formula & case & method & remark & result \\
\hline
V_O with NH added, near the amorphous SiO2/amorphous InGaZnO4 interface & 3.3 angstroms inside the InGaZnO4 (amorphous) from interface 1 & TASK & one site in one model; a metastable level in HSE06; the passivant doesn't stay bonded at the defect; includes a wider rearrangement of the stack; an unsure charge correction; the same calculation in HSE06 missed its lab check & transition level above valence band of amorphous InGaZnO4 (+2/+1) 1.38 eV \\
La-substituted wurtzite AlN (8.33% cation-site substitution) & (0001) film, in-plane biaxial strain -3%, a single quasi-random Al44La4N48 configuration, best (lowest) unconstrained path found for reversing P in 48 f.u. & DFT (r2SCAN) & not checked against measurements & switching barrier 52.0 meV per formula unit \\